According to DFT (r2SCAN), SnS2 in P42/mnm has a ρ of 4.30 g/cm3, a crystal binding energy relative to isolated atoms of 3.37 eV atom⁻¹ and a DOS(EF) of 0.052 per eV per atom. As measured, SnS2 (P-3m1) has a cohesive energy of 3.49 eV per atom (heats of formation). As measured, SnS2 (berndtite, P-3m1) has a density of 4.5 g/cm³ (synthetic). According to a learned potential, quasi-harmonic to first order, on a structure that the potential relaxed and DFT didn't, Mg3BN3 (magnesium boronitride) in No. 176 has a MLIP-predicted CLTE at T = 300 K, averaged over the three axes of 4.9 ppm/K, a MLIP-predicted mean CLTE, 300 K to 1000 K of 7.1 ppm/K, an average Grüneisen parameter at 300 K from a machine-learning potential of 0.69, a thermal pressure coefficient αK_T at 300 K (MLIP) of 1.41 MPa/K, a linear thermal expansion coefficient along the a axis at 300 K from a machine-learning potential of 4.2 ppm/K and a linear thermal expansion coefficient along the b axis at 300 K from a machine-learned potential of 4.2 ppm/K. At the DFT (r2SCAN) level, Sc5Sn3 in P63/mcm shows a net magnetic moment μ of 0.0 Bohr magnetons per atom. According to DFT-PBE, K2NiF4-type dibarium stannate has a ρ of 6.42 g/cm3, an energy above the lowest-energy combination of other phases of -33 meV per atom and a crystal binding energy relative to isolated atoms of 5.11 eV atom⁻¹. In experiments on Ba2SnO4 (I4/mmm), the density is 6.4 g/cm³ (nanostructure, experimental, nanocrystalline powder, hydrostatic in toluene).